Calculated properties

ScZn3 (Pm-3m)
functional: hybrid DFT (HSE06)
calculated band gap Eg: 0.00 eV

CuHfTi (I4mm)
functional: PBEsol+SOC
calculated band gap Eg: 0.00 eV

LaLi₂ScTe₄ (P2/m)
functional: HISS
calculated band gap Eg: 1.77 eV

BeHg3Te4 (I-42m)
functional: HSE12
calculated band gap Eg: 1.04 eV

Ag2Zn (I4/mmm), +2.4% biaxial strain in the (100) plane
functional: DFT-PBEsol
calculated band gap Eg: 0.00 eV

YBS3 (C2/m)
functional: DFT (r2SCAN)
calculated band gap Eg: 1.85 eV

GeSc₂Si (Amm2), applied [010]–[001] shear of +3.38%
functional: OFR2
calculated band gap Eg: 0.00 eV

Cd2AlBiO6 (R3)
functional: r2SCAN0
calculated band gap Eg: 2.91 eV

HgLiMgSb (F4̄3m)
functional: hybrid DFT (HSE06)
calculated band gap Eg: 0.39 eV

CdNa₂S₄Sn (I4̄), applied [110]–[001] shear of +1.12%
functional: hybrid DFT (HSE06)
calculated band gap Eg: 3.01 eV

Cd4S3O (Cm)
functional: HSEsol
calculated band gap Eg: 1.18 eV

ZrVC2 (P63/mmc)
functional: DFT-PBEsol
calculated band gap Eg: 0.00 eV

Ba₂Cu₃O₆Sr (C2/m)
functional: TM
calculated band gap Eg: 0.00 eV

AlB3As4 (Cm)
functional: rSCAN
calculated band gap Eg: 0.77 eV

KTO (Pm3̄m)
functional: DD-r2SCANH
calculated band gap Eg: 4.20 eV
measured: band gap = 3.5 eV (perovskite)

SSeTeZn₃ (Imm2)
functional: hybrid DFT (HSE06)
calculated band gap Eg: 2.14 eV

Cs2SrZn2Se3S (Cm)
functional: hybrid DFT (HSE06)
calculated band gap Eg: 2.82 eV

Al₃La₄Ni (Pmm2), keeping the La₄NiGa₃ lattice
functional: PBEsol+DMFT
calculated band gap Eg: 0.00 eV

GeMg₄Mn₄Si₃ (I4mm), uniaxial strain ∥ [110]: +1.5%
functional: HISS
remark: not the ground state
calculated band gap Eg: 0.00 eV

CdPb₇Te₈ (Pmmm)
functional: r2SCAN+rVV10
calculated band gap Eg: 0.66 eV

Cu3BiS4 (I-42m), on the lattice of Cu3SbS4
functional: hybrid DFT (HSE06)
calculated band gap Eg: 0.00 eV

As₆In₇P (R3m), uniaxial strain ∥ [112̄0]: -2%
functional: hybrid DFT (HSE06)
calculated band gap Eg: 0.41 eV

Hf2ZrSeTe5 (P3m1), at 8 GPa
functional: HSE06+D3(BJ)
calculated band gap Eg: 0.00 eV

cubic BaNbO₃, at p = 5 GPa
functional: hybrid DFT (HSE06)
calculated band gap Eg: 0.00 eV

CuF₆LiSr (P312)
functional: TM
calculated band gap Eg: 1.58 eV

Ag₂Cu₃Ir (P3̄m1)
functional: OFR2
calculated band gap Eg: 0.00 eV

As₂CaMn₂ (P3̄m1), +2% (0001) biaxial strain
functional: hybrid DFT (HSE06)
remark: not the ground state; doubtful
calculated band gap Eg: 0.29 eV

ClH₂Lu (R3̄m)
functional: optPBE-vdW
calculated band gap Eg: 1.78 eV

AgInNi₂ (P6₃/mmc), keeping the MgNi₂In lattice
functional: hybrid DFT (HSE06)
calculated band gap Eg: 0.00 eV

Cs2Zn3Zr2S8 (P-1)
functional: DD-PBE0
calculated band gap Eg: 3.29 eV

CsKO (P4/nmm)
functional: hybrid DFT (HSE06)
calculated band gap Eg: 2.34 eV

Al₃InP₂Sb₂ (Cm)
functional: hybrid DFT (HSE06)
calculated band gap Eg: 1.33 eV